{"formula": "α-cristobalite SiO2(101) surface with 4.9 single silanol groups per nm²", "case": "C atom (bonded to 3 H and C; one of 6 alike) of intact adsorbed Al(NEt2)3, adsorbed at a surface density of 0.61 × 10¹⁴ per cm²", "xc": "r2SCAN on r2SCAN+rVV10 geometries", "remark": "at best metastable, as a reacted form is lower", "Bader charge of C (ground state) [e]": -0.03, "Bader charge of C (with the core hole, counting its charge) [e]": -1.11, "adsorbate's gain of Bader electrons with the core hole (which overstates the charge transfer)": 0.08, "range of the initial-state C 1s shifts over the like atoms (highest less lowest) [eV]": 0.35}